Calculated properties

Calculations on MnCo5Ga4 (space group P4/mmm) with r²SCAN yield a pressure coefficient of the highest-frequency mode of 2.9 cm-1/GPa, a mode Grüneisen parameter γ of the highest optical phonon of 1.69, a lowest mode Grüneisen parameter γi, excluding modes below 50 cm-1 of 1.24 and a bulk modulus (K) of 175 GPa.

With r²SCAN, we obtain for SrMg2Pt (space group Cmcm) a pressure coefficient of the highest-frequency mode of 4.6 cm-1/GPa, a mode Grüneisen parameter γ of the highest optical phonon of 0.72, a lowest mode Grüneisen parameter γi, excluding modes below 50 cm-1 of 0.49 and a bulk modulus (K) of 43 GPa.